Crystal  Space group  Method  Result
Ba3P3I2  #62  r²SCAN+rVV10  bulk modulus 32 GPa
Ag5IF4  #12  r2SCAN  density of states effective mass for electrons 0.27 mₑ; conduction-band effective DOS at 300 K 3.5e+18 cm^-3; energy difference between the first and second conduction bands 2.00 eV; hole effective mass 0.90 mₑ; DOS effective mass m*_DOS (holes) 2.3 mₑ; N_V (300 K) 8.6e+19 cm^-3
BePbSiO4  #8  r²SCAN shifted to the HSE06 gap  refractive index for 589 nm light polarised at an angle of 7° to the a-axis 1.89; index of refraction at 589 nm almost perpendicular to the ab-plane 1.92; RI at 589 nm (along b) 1.93
CoFe3V2P6O24  #1  r²SCAN+U  net magnetization 0.027 T
Co2CuSrF8  #65  HSE06  computed minimum direct band gap 3.42 eV
MgLa12Ge5  #71  r2SCAN  shortest Ge–Ge bond length 2.53 Å; La–Ge nearest-neighbor distance 3.06 Å; La–Mg nearest-neighbor distance 3.55 Å
AuPd2La3  #167  r2SCAN  partial DOS of La 5d states at E_F per eV and La atom 1.14; partial DOS of La 4f states at E_F per eV and La atom 0.14; partial DOS of Pd 4d states at E_F per eV and Pd atom 0.095; partial DOS of Au 5d states at E_F per eV and Au atom 0.063
CoLi6Br6Cl2  #166  r²SCAN+U  formation energy relative to the convex hull 15 meV/atom; D_calc 3.48 g/cm³
TcYb2H6  #225  r2SCAN  number of electrons in occupied 5d states per Yb atom 1.7; Yb 5d-band center vs. E_F (occupied states) -3.94 eV; number of electrons in occupied 4f states per Yb atom 13.5; Yb 4f-band center vs. E_F (occupied states) -1.05 eV; number of electrons in occupied 4d states per Tc atom 6.5; Tc 4d-band center vs. E_F (occupied states) -1.92 eV
RuNi2CoLa8  #10  r2SCAN  atomic volume 30.8 Å^3/atom
Zn7Nb  #225  r2SCAN  L* value 73; CIE a* 1; CIELAB b* (+ yellow, − blue) -7; CIE 1976 a,b chroma 7
CaC2O4  #12  HSE06  computed band gap 4.94 eV